Simulation summary

Formula & Space group & System & Functional & Remark & Result \\
\hline
CaPdGa & P2$_1$/c & +1% biaxial strain parallel to (100) & HSE06 & - & theoretical energy band gap 0.0 eV \\
C$_{15}$H$_{10}$O$_2$ & P$\bar{1}$ & - & r2SCAN & - & theoretical energy band gap 1.9 eV \\
FePt2Mn6 & C2/m & on the lattice of FePt2Ni6 & HSE06 & - & theoretical energy band gap 0.0 eV \\
TaTi2S2Se4 & Cm & - & HSE06+D3(BJ) & - & enthalpy of formation -1.3 eV atom⁻¹ \\
CaPb$_4$Se$_5$ & I4/m & same cell size and shape as CaPb$_4$S$_5$ & PBEsol & - & optical absorption threshold at 10 per micron 1.208 eV; R(589 nm) 51.89 %; index of refraction at 589 nm 5.415; Im(ñ) at 589 nm 1.967; index of refraction at 193 nm 0.929; Im(ñ) at 193 nm 2.213 \\
SnGe8C & R3m & - & LDA & doubtful: the k-mesh, or the interpolation on it, may be too coarse & DOS within ~0.2 eV of E$_F$ 0.100 states/eV per atom \\
B$_4$NP$_2$As & Pm & - & HSE06 & - & theoretical smallest direct gap 1.006 eV \\
HfZr4In & Cmmm & - & PBEsol & - & enthalpy of formation -0.1 eV atom⁻¹ \\
W2PtAl3 & R-3m & - & r2SCAN & - & enthalpy of formation -0.3 eV atom⁻¹ \\
La1 Rb1 S2 & R-3m & - & PBEsol & - & electron band mass 0.63 m₀ \\
SnTaVS$_6$ & P312 & - & rev-vdW-DF2 & - & unit cell dimension a 6.150 Å; unit-cell edge length c 5.612 Å; crystallographic density D$_x$ 4.904 g/cc; mean distance to the closest neighbouring atom 2.438 Å \\
ZrScTi2V2Ru2 & P-4m2 & - & HSEsol & - & mean atomic volume 16 A^3/atom \\